Computed values

ScCo4Zn (F-43m), Al substituting for Zn, 1 in 4
functional: DFT-LDA
density of states N(E) averaged over approximately E_F ± 0.4 eV: 1.322 states/eV per atom
spin polarisation in the vicinity of the Fermi level: -47.56 %
net μ_spin per cell: 14.87 μB
max. atomic spin moment m_s: 1.006 μB

U2SbN2 (P-3m1), (11-20) surface, 7.6 Å film
functional: GGA-PBEsol
density of states N(E) averaged over approximately E_F ± 0.2 eV: 1.860 states/eV per atom
spin polarisation in the vicinity of the Fermi level: 83.67 %
max. atomic spin moment m_s: 1.151 μB

Hf8C3N2 (C2/m), S substituting for C (site 2 of 2), 1 in 6
functional: rev-vdW-DF2
density of states N(E) averaged over approximately E_F ± 0.4 eV: 0.445 states/eV per atom

BeAg2SnS4 (beryllium silver tin sulfide) (I-42m, no. 121), (100) surface, 7.9 Å thick film
functional: HISS
calculated band-gap energy: 1.83 eV